Simulation summary

- Hf3TiIr4 in Imm2, -1.5% biaxial (100) strain at constant perpendicular cell length: SCAN average DOS within approximately ±0.2 eV of the Fermi level 0.589 states/eV per atom
- MgZrPdAl in F-43m: r2SCAN meta-GGA average DOS within approximately ±0.2 eV of the Fermi level 0.422 states/eV per atom, mean Fermi velocity ⟨v_F⟩ 5.328 10⁵ m/s, ħω_p (directional average) 4.606 eV, directionally averaged resistivity–mean free path product 14.07 10⁻¹⁶ Ω m²
- CoIrAg in I4mm, lattice fixed to that of CoNiAg: r2SCAN meta-GGA average DOS within approximately ±0.2 eV of the Fermi level 0.816 states/eV per atom, mean Fermi velocity ⟨v_F⟩ 4.064 10⁵ m/s, DOS spin polarization near E_F -22.14 %, maximum atom-resolved spin moment 1.929 μB
- LaAgCuGa3 in P-6m2: r2SCAN meta-GGA average DOS within approximately ±0.2 eV of the Fermi level 0.289 states/eV per atom, ħω_p (directional average) 5.236 eV, Drude plasma frequency for light polarized in the basal plane 5.290 eV, unscreened plasma frequency along c 5.127 eV, directionally averaged resistivity–mean free path product 14.84 10⁻¹⁶ Ω m², ab-plane ρ × λ 14.43 10⁻¹⁶ Ω m²
- LaPtGe2Al in I4mm: DFT (PBEsol) average DOS within approximately ±0.2 eV of the Fermi level 0.379 states/eV per atom, G_H 43.12 GPa, polycrystalline Young's modulus (Hill) 114.1 GPa, stiffness matrix element C11 158.5 GPa, stiffness matrix element C12 70.78 GPa, stiffness matrix element C13 85.75 GPa
- Sr5Ga in P4/mmm, lattice fixed to that of Ca5Ga: HSE06 hybrid DFT average DOS within approximately ±0.2 eV of the Fermi level 0.651 states/eV per atom
- Y3FeZn2 in P4/mmm: r2SCAN meta-GGA average DOS within approximately ±0.2 eV of the Fermi level 1.005 states/eV per atom, DOS spin polarization near E_F -47.76 %, stiffness matrix element C11 58.86 GPa, stiffness matrix element C12 85.30 GPa, stiffness matrix element C13 48.32 GPa, stiffness matrix element C33 94.67 GPa
- HfTiGe4 in Amm2, -2.4% biaxial strain in the (001) plane: HISS+SOC average DOS within approximately ±0.2 eV of the Fermi level 0.220 states/eV per atom, elastic strain energy 18.50 meV atom⁻¹, mean biaxial stress (tension positive) -7.724 GPa
- Ag3Pd in Pm-3m: HSE06 hybrid DFT (remark: doubtful) average DOS within approximately ±0.2 eV of the Fermi level 0.212 states/eV per atom, mean Fermi velocity ⟨v_F⟩ 10.90 10⁵ m/s
- Mo2GaC in R3m: r2SCAN+rVV10 average DOS within approximately ±0.2 eV of the Fermi level 0.480 states/eV per atom, mean Fermi velocity ⟨v_F⟩ 4.818 10⁵ m/s
- YC in R-3m, lattice fixed to that of YB: r2SCAN+rVV10 average DOS within approximately ±0.2 eV of the Fermi level 0.480 states/eV per atom, mean Fermi velocity ⟨v_F⟩ 4.357 10⁵ m/s
- Ti3Ni3GeSi2 in P-62m: r2SCAN meta-GGA average DOS within approximately ±0.2 eV of the Fermi level 0.556 states/eV per atom